First-principles data

Au2 Ba1 S2 (space group I4_1/amd), (001) surface, outermost layer a half layer of Au, subsurface BaS2 by r2SCAN+rVV10 -> surface relaxation Δz of the outer Au atoms (relative to the slab center, outward positive) -1.87 Å
MgInGaTe4 (space group I-4), (001) surface, ending in half a plane of In over 2 Te, from the bulk band edges by r2SCAN+rVV10 -> CBM depth below vacuum 3.54 eV
β-Ga2O3 (space group C2/m), Be on Ga's site next to In on Ga's site by DFT-HSE06 -> pairing energy (> 0 is attractive) for (Be_Ga–In_Ga)⁺¹ formed from Be_Ga⁺¹ + In_Ga⁰ 0.05 eV, pairing energy (> 0 is attractive) for (Be_Ga–In_Ga)⁰ formed from Be_Ga⁰ + In_Ga⁰ 0.04 eV, pairing energy (> 0 is attractive) for (Be_Ga–In_Ga)⁻¹ formed from Be_Ga⁻¹ + In_Ga⁰ 0.08 eV
Ge1 Hg2 P4 Si1 (space group I-4), (110) surface, outermost layer P, subsurface HgGe and, on the other side, outermost layer P, subsurface HgSi by DFT-r2SCAN -> average surface formation energy 0.67 J m-2, depth of empty surface states below the conduction band minimum 0.18 eV, azimuthally averaged mean surface stress (tensile > 0) 0.8 N/m